Simulation summary

According to r2SCAN, the (010) surface of SrCO3 in P21/m (7.6 Å film) has a computed smallest direct gap of 4.639 eV.